{"compound": "amorphous Al2O3 on an amorphous InGaZnO4 substrate", "system": "O vacancy with added 2 H (charge +4; 1.9 Å into the amorphous InGaZnO4 from the interface; nearest its centre are Ga at 1.2 Å, O at 1.3 Å and H at 1.5 Å) in a stack", "method": "PBEsol on HSE06 geometries", "remark": "atoms' shifts narrowly missed their lab check; one small model of the interface; includes a wider rearrangement of the stack; atoms move off their sites; the passivant doesn't stay bonded at the defect", "initial-state Ga 2p BE with the defect minus that without it, for one atom 1.2 Å from the defect center [eV]": 1.81, "initial-state O 1s BE with the defect minus that without it, for one atom 1.3 Å from the defect center [eV]": 2.37, "initial-state O 1s BE with the defect minus that without it, for one atom 2.1 Å from the defect center [eV]": 2.42, "initial-state O 1s BE with the defect minus that without it, for one atom 2.5 Å from the defect center [eV]": 0.93, "initial-state O 1s BE with the defect minus that without it, for one atom 2.8 Å from the defect center [eV]": 0.71, "initial-state Zn 2p BE with the defect minus that without it, for one atom 3.1 Å from the defect center [eV]": 0.63}
{"compound": "Al2O3/GaAs(001) stack (Ga-terminated substrate)", "system": "Ga dangling bond (backed by two As and one O) (charge +1; 0.9 Å into the GaAs from the interface; nearest its centre are Ga at 0.0 Å, O at 1.8 Å and As at 2.4 Å) in a stack", "method": "PBEsol on HSE06 geometries", "remark": "atoms' shifts narrowly missed their lab check; one small model of the interface", "initial-state Ga 2p BE with the defect minus that without it, for one atom 0.0 Å from the defect center [eV]": 1.15, "initial-state O 1s BE with the defect minus that without it, for one atom 1.8 Å from the defect center [eV]": 0.72, "average initial-state As 3d BE shift due to the defect for 2 atoms 2.4 Å from its center [eV]": 0.55, "initial-state Ga 2p BE with the defect minus that without it, for one atom 3.2 Å from the defect center [eV]": 0.40, "initial-state Al 2p BE with the defect minus that without it, for one atom 3.3 Å from the defect center [eV]": 0.37, "initial-state Ga 2p BE with the defect minus that without it, for one atom 3.5 Å from the defect center [eV]": 0.33}
{"compound": "SiO2 on polar Al0.25Ga0.75N surfaces", "system": "Ga dangling bond (backed by three N) (charge -1; 0.2 Å into the Al0.25Ga0.75N from the interface at the metal face (0001) of Al0.25Ga0.75N; nearest its centre are Ga at 0.0 Å, N at 2.2 Å and N at 2.2 Å) in a stack", "method": "PBEsol on HSE06 geometries", "remark": "atoms' shifts narrowly missed their lab check; one small model of the interface", "initial-state Ga 2p BE with the defect minus that without it, for one atom 0.0 Å from the defect center [eV]": -1.04, "initial-state ΔBE(N 1s) due to the defect (single atom, lower ΔBE of 2 site types 2.2 Å from defect center) [eV]": -1.00, "initial-state contribution to the defect-induced N 1s binding-energy shift ΔE_B of an individual atom 2.2 Å from the defect center (algebraically higher of 2 distinct shifts at that distance) [eV]": -0.91, "initial-state N 1s BE with the defect minus that without it, for one atom 2.3 Å from the defect center [eV]": -0.82, "initial-state O 1s BE with the defect minus that without it, for one atom 3.1 Å from the defect center [eV]": -0.40, "initial-state Al 2p BE with the defect minus that without it, for one atom 3.1 Å from the defect center [eV]": -0.59}